| Crystal | System | Theory | Remark | Result |
|---|---|---|---|---|
| reaction cyclo[C(C(C)(CH3))CCC(C)CHCH]* → CH3C(C)C(CC)CHCHCC* on Ru(0001) | - | harmonic transition-state theory on r²SCAN+rVV10//rev-vdW-DF2 | the same calculation in rev-vdW-DF2 missed its lab check on barriers | log10 of the forward rate constant in s⁻¹ (200 °C) 4.9; log10 of the forward rate constant in s⁻¹ (300 °C) 6.4; log10 of the forward rate constant in s⁻¹ (400 °C) 7.5; log10 of the backward rate constant in s⁻¹ (300 °C) 3.1 |
| the reaction CH3CH2OH* + F* → CH3CH2O* + HF* on Mo(110) precovered with 10.7 F per nm² | 1.12 nm² cell | harmonic transition-state theory on rev-vdW-DF2 | this method missed its lab check on clean surfaces' barriers; the layer rearranges into a higher form than its reference, and a lower one may exist; the layer has a lower arrangement that the search missed | log10 of the forward rate constant in s⁻¹ (200 °C, per site at unit coverages) 4.9; log10 of the forward rate constant in s⁻¹ (300 °C, per site at unit coverages) 6.5; log10 of the forward rate constant in s⁻¹ (400 °C, per site at unit coverages) 7.6 |
| bond scission of adsorbed HCHO that gives CH2* and O* on iridium (111) | - | harmonic transition-state theory on RPBE//rev-vdW-DF2 | - | log10 of the forward rate constant in s⁻¹ (200 °C) 3.5; log10 of the forward rate constant in s⁻¹ (300 °C) 5.2; log10 of the forward rate constant in s⁻¹ (400 °C) 6.4; log10 of the backward rate constant in s⁻¹ (300 °C, per site at unit coverages) 3.1; log10 of the reaction probability per collision from the gas (300 °C) -10.7 |
| the reaction Si2H6* → SiH3SiH2* + H* on Rh(111) precovered with 9.9 Si per nm² | 1.01 nm² cell | harmonic transition-state theory on RPBE//rev-vdW-DF2 | the reactant is unbound in this method, so this means little | log10 of the forward rate constant in s⁻¹ (200 °C) 9.8; log10 of the forward rate constant in s⁻¹ (300 °C) 10.1; log10 of the forward rate constant in s⁻¹ (400 °C) 10.3 |